{"compound": "(111)-oriented CoSi2 with a bare surface ending in the atomic planes Si, Co, Si", "system": "surface Si atom (bonded to 3 Co, and to Cl and Mo of the adsorbate; 0.3 Å above the adsorbate-free surface's top heavy atom) beside reacted MoCl5 (split into Cl3Mo (on Co and Si), Cl (on Co and Si) and Cl (on Si)), coverage 0.91 per nm²", "method": "PBEsol ΔSCF on r2SCAN+rVV10 geometries", "remark": "its lab check passed, but had no case like this; other products may be lower", "core-level Si 2p3/2 binding energy (from the Fermi level, calibrated to one measured line) [eV]": 99.67, "core-level Si 2p3/2 binding-energy shift (relative to the substrate's own line) [eV]": 0.09}
{"compound": "gaseous VI2", "system": "name: vanadium diiodide", "method": "ωB97M-V//ωB97X-D3(BJ)", "remark": "spin-contaminated", "change in the cation's energy on relaxing from the neutral's geometry [eV]": -0.37}
{"compound": "amorphous phase of InGaZnO4 (270 K/ps quench)", "system": "In atom (bonded to 5 O at 2.07 to 2.34 Å), defect-free, quenched sample 8", "method": "HSE06 on r2SCAN geometries", "remark": "such values missed their lab check, which had only other elements; a learned potential made the glass", "quadrupole coupling C_Q of ¹¹⁵In [MHz]": 223}
{"compound": "Zr-alloyed SrTiO3 perovskite with 1 Zr on the Ti sublattice per 4 formula units", "system": "(110) film clamped to the lattice of SrRuO3, space group P1, pseudocubic axes a ≤ b, single domain at 0 K and fixed strain", "method": "DFT (PBEsol)", "remark": "the same calculation in r2SCAN+rVV10 missed its lab check; a very soft mode makes the permittivity uncertain normal to the film; for one orientation of the dopants; the cell is polar, so this may be a frozen ferroelectric's response; omits the quantum motion that keeps real SrTiO3 non-polar", "lowest principal static permittivity": 68.4, "middle principal static permittivity": 76.7, "highest principal static permittivity": 111}
{"compound": "reaction Al(CH3CH(CH2)CH3)3Cl* + TiCpCl2* → Al(CH3CH(CH2)CH3)2Cl* + Ti(CH3CH(CH2)CH3)CpCl2* on Al-terminated Al3Ti(110)", "method": "r2SCAN+rVV10//rev-vdW-DF2", "remark": "the same calculation in rev-vdW-DF2 missed its lab check; may include the slab's own magnetism; further bonds break past the saddle", "activation barrier from the separately adsorbed reactants [eV]": 1.87}
{"compound": "MoOCl4 + Si2H6 → MoH(O)Cl3 + SiH3SiH2Cl (gas-phase ligand exchange)", "method": "PBE0-D3(BJ)//ωB97X-D3(BJ)", "remark": "not checked against measurements", "reaction enthalpy at 298 K [kJ/mol]": -32.1}
{"compound": "polar orthorhombic HfO2 whose cation sites are 6.25% Al and 3.12% Si, with 1.56% of the O sites vacant to compensate", "system": "stress-free, one quasi-random Hf29Al2SiO63 cell, single domain, axis 1 the long one and 3 along the polarization as counted from fluorite", "method": "r2SCAN meta-GGA", "remark": "not checked against measurements", "elastic constant C44 [GPa]": 75, "elastic constant C55 [GPa]": 17, "elastic constant C66 [GPa]": 86}
{"compound": "NiAl(110) surface carrying 1.1 Cl atoms per nm² on its terrace", "system": "etch step *NiCl + *Cl → NiCl2(g) (the Ni is an adatom, and takes Cl from the terrace), 0.92 nm² cell", "method": "RPBE//r2SCAN+rVV10", "remark": "not checked against measurements; a structure isn't fully relaxed", "reaction energy (to the adsorbed products, before desorption) [eV]": -0.18}
{"compound": "the aqueous cleavage of the Si-N bond of Si(NH2)F2-N(SiH3)2 (a cluster model of silicon nitride) by HF with H3O⁺", "system": "3 further explicit waters, etchant at 1 mol/L, its parts already together, associative path", "method": "ωB97M-V/SMD//B3LYP-D4", "remark": "this method missed its lab check; probably overstates the barrier, as another protonated group would leave first; ωB97M-V's Si-N barriers are far below those from measured etch rates", "gas-phase electronic part of the Gibbs energy barrier at 25 °C [kJ/mol]": 130.5, "continuum solvation part of the Gibbs energy barrier at 25 °C [kJ/mol]": -97.0, "zero-point part of the Gibbs energy barrier at 25 °C [kJ/mol]": -0.1, "thermal enthalpy part of the Gibbs energy barrier at 25 °C [kJ/mol]": -2.2, "entropic (-TΔS) part of the Gibbs energy barrier at 25 °C [kJ/mol]": 2.7}
{"compound": "Ga2O3 with an amorphous structure", "system": "Ga atom (neighbours O at 1.87, 1.87, 1.93, 1.96 and 2.09 Å; nearest metal Ga at 2.96 Å; 4.58 Å from the defect) at an O vacancy holding one H (charge 0; as H on metal; the missing O was bonded to 3 Ga; nearest metals Ga at 1.8 Å, Ga at 2.0 Å, Ga at 2.2 Å, Ga at 3.2 Å and Ga at 3.3 Å)", "method": "HSE06 on r2SCAN geometries", "remark": "not checked against measurements; a learned potential made the glass; this method's Ga and In couplings were 30 to 70% too small in two measured radicals; the isotropic part lacks core polarization; this form is never the stable one in HSE06", "isotropic ⁶⁹Ga hyperfine coupling [MHz]": 31.5, "principal ⁶⁹Ga hyperfine value (smallest in size) [MHz]": 30.6, "principal ⁶⁹Ga hyperfine value (middle in size) [MHz]": 31.5, "principal ⁶⁹Ga hyperfine value (largest in size) [MHz]": 32.6}
{"compound": "gas-phase reaction Sn(OEt)4 + HF → SnF(OEt)3 + EtOH", "method": "r2SCAN-D4//PBE0-D3(BJ)", "remark": "not checked against measurements", "reaction enthalpy at 298 K [kJ/mol]": -32.3}
{"compound": "Cu(111) (clean surface)", "system": "full inhibitor layer of hexamethyldisilazane (bound by SiMe3(NHSiMe3) → Si2C6H18N* + ½ H2), 1.48 nm² cell, 2.7 molecules per nm²", "method": "r2SCAN+rVV10", "remark": "the full layer is unfavourable at 200 °C and 100 Pa; this layer may not form", "work function [eV]": 3.74}
{"compound": "Na–Sb pair (neutral atoms, isolated)", "system": "lowest electronic state found", "method": "scalar-relativistic r2SCAN", "highest occupied orbital energy (1.8 Å apart) [eV]": -4.03, "highest occupied orbital energy (2 Å apart) [eV]": -3.75, "highest occupied orbital energy (2.2 Å apart) [eV]": -3.91, "highest occupied orbital energy (2.4 Å apart) [eV]": -3.93, "highest occupied orbital energy (2.6 Å apart) [eV]": -3.92}
{"compound": "CH2CHCO_ads on ruthenium (0001)", "method": "optB88-vdW//rev-vdW-DF2", "remark": "the same calculation in rev-vdW-DF2 missed its lab check; some starts fell apart, so it may be short-lived", "formation energy (against CH4(g), H2O(g) and H2(g)) [eV]": 2.52}
{"compound": "HCO(a) → CO(a) + H(a) on the Al-terminated (001) face of θ-CuAl2", "method": "optB88-vdW//rev-vdW-DF2", "remark": "the same calculation in rev-vdW-DF2 missed its lab check", "activation barrier from the adsorbed reactant [eV]": 1.64}
{"compound": "hexagonal wurtzite AlN(0001) slab between the Hf-terminated (111) surfaces of two HfN electrodes shorted together", "system": "8 cation planes thick, rock-salt HfN strained to fit the film, abrupt single-domain model", "method": "self-consistent HSE06 on r2SCAN+rVV10 geometries", "remark": "the same calculation in HSE06 missed its lab check; a hybrid is unreliable in the metal", "electron barrier (interface that the polarization points away from) [eV]": 0.80, "electron barrier (interface that the polarization points toward) [eV]": 2.53, "hole barrier (interface that the polarization points away from) [eV]": 4.91, "hole barrier (interface that the polarization points toward) [eV]": 3.18}